{"compound": "Ca3SnSe4(110) surface", "space_group": "P4/mmm, No. 123", "system": "8.8 Å slab", "method": "DFT-HSE06", "surface energy [J/m²]": 0.4}
{"compound": "Ag2SiAs2(110) surface", "space_group": "I-42d, No. 122", "system": "7.2 Å slab", "method": "MACE-MPA-0 (machine-learned potential)", "surface energy [J/m²]": 0.4}
{"compound": "YbCr2Si2(100) surface", "space_group": "I4/mmm, No. 139", "system": "5.6 Å slab", "method": "mBEEF", "remark": "doubtful: it includes the strain energy of another functional's geometry", "surface energy [J/m²]": 1.2}
{"compound": "ZnSnSbBi(11-20) surface", "space_group": "R3m, No. 160", "system": "6.8 Å slab", "method": "MACE-MPA-0 (machine-learned potential)", "surface energy [J/m²]": 0.3}
{"compound": "Sc3Te2Se2(001) surface", "space_group": "C2/m, No. 12", "system": "13.6 Å slab", "method": "HISS", "remark": "doubtful: it includes the strain energy of another functional's geometry", "surface energy [J/m²]": 0.3}
{"compound": "dicalcium plumbide(100) surface", "space_group": "Pnma, No. 62", "system": "18.4 Å slab", "method": "DFT-r2SCAN", "remark": "doubtful: it includes the strain energy of another functional's geometry", "surface energy [J/m²]": 0.6}
{"compound": "Ag4CuAl3(110) surface", "space_group": "P2/m, No. 10", "system": "9.8 Å slab", "method": "DFT-PBEsol", "surface energy [J/m²]": 0.9}
{"compound": "MoRu3Si2(101) surface", "space_group": "P4/mmm, No. 123", "system": "11.0 Å slab", "method": "DFT-r2SCAN", "surface energy [J/m²]": 2.8}
{"compound": "TiNb2Sn(110) surface", "space_group": "F-43m, No. 216", "system": "9.3 Å slab", "method": "DFT-PBEsol", "surface energy [J/m²]": 1.9}
{"compound": "TiV5(100) surface", "space_group": "Cmmm, No. 65", "system": "8.6 Å slab", "method": "rVV10", "remark": "doubtful: it includes the strain energy of another functional's geometry", "surface energy [J/m²]": 2.5}
{"compound": "VMo4Si3", "space_group": "I4/mcm", "system": "(101) surface, 6.4 Å film", "method": "DFT-PBEsol", "surface energy [J/m²]": 2.7}
{"compound": "Mg3YZn3", "space_group": "P63/m", "system": "(0001) surface, 11.4 Å film", "method": "optB86b-vdW", "remark": "doubtful: it includes the strain energy of another functional's geometry", "surface energy [J/m²]": 1.1}
{"compound": "Cs3CoH6", "space_group": "Fm-3m", "system": "(110) surface, 9.3 Å film", "method": "DFT-r2SCAN", "surface energy [J/m²]": 0.4}
{"compound": "Ag2Ga2SSe3", "space_group": "C2", "system": "(100) surface, 16.3 Å film", "method": "HISS", "remark": "doubtful: it includes the strain energy of another functional's geometry", "surface energy [J/m²]": 0.7}
{"compound": "sodium metagallate(010) surface", "space_group": "Pna21, No. 33", "system": "7.2 Å slab", "method": "DFT-HSE06", "surface energy [J/m²]": 1.2}
{"compound": "La3Ti2N6(101) surface", "space_group": "I4/mmm, No. 139", "system": "3.9 Å slab", "method": "r²SCAN+SOC", "remark": "doubtful: it includes the strain energy of another functional's geometry", "surface energy [J/m²]": 1.2}
{"compound": "BaPd5Ga2(100) surface", "space_group": "Immm, No. 71", "system": "9.9 Å slab", "method": "WC", "remark": "doubtful: it includes the strain energy of another functional's geometry", "surface energy [J/m²]": 1.1}
{"compound": "YCuSTe(010) surface", "space_group": "P21/c, No. 14", "system": "3.7 Å slab", "method": "r²SCAN+SOC", "remark": "doubtful: it includes the strain energy of another functional's geometry", "surface energy [J/m²]": 0.6}
{"compound": "Ca3Pd2Au(010) surface", "space_group": "Cmmm, No. 65", "system": "22.2 Å slab", "method": "MS-B86bl", "remark": "doubtful: it includes the strain energy of another functional's geometry", "surface energy [J/m²]": 0.7}
{"compound": "ordered In0.5Al0.5P0.5As0.5(010) surface", "space_group": "Cm, No. 8", "system": "6.1 Å slab", "method": "PET-OMAD-S (machine-learned potential)", "surface energy [J/m²]": 0.8}
{"compound": "BaCdOPo(11-20) surface", "space_group": "P63mc, No. 186", "system": "6.7 Å slab", "method": "DFT-HSE06", "surface energy [J/m²]": 0.3}
{"compound": "HfTiN2", "space_group": "P63/mmc", "system": "(11-20) surface, 6.1 Å film", "method": "optB88-vdW", "remark": "doubtful: it includes the strain energy of another functional's geometry", "surface energy [J/m²]": 2.9}
{"compound": "CoAuAgSn2", "space_group": "P3m1", "system": "(11-20) surface, 8.7 Å film", "method": "DFT (LDA)", "remark": "doubtful: it includes the strain energy of another functional's geometry", "surface energy [J/m²]": 1.1}
{"compound": "In2Sn7(10-10) surface", "space_group": "P-31m, No. 162", "system": "19.7 Å slab", "method": "MACE-MPA-0 (machine-learned potential)", "surface energy [J/m²]": 0.3}